Computed values

1. gaseous Pd(OH)2, name: dihydroxopalladium: ωB97M-V without VV10//ωB97X-D3(BJ) permanent electric dipole moment 0.00 D
2. pair of neutral He and Mo atoms in vacuum, positive sign corresponds to δ+ on Mo, lowest electronic state obtained: scalar-relativistic r2SCAN electric dipole moment at an internuclear distance of 1.3 Å 0.59 D, electric dipole moment at an internuclear distance of 1.4 Å -3.30 D, electric dipole moment at an internuclear distance of 1.5 Å -3.14 D, electric dipole moment at an internuclear distance of 1.6 Å -2.92 D, electric dipole moment at an internuclear distance of 1.8 Å -2.42 D, electric dipole moment at an internuclear distance of 2 Å -1.93 D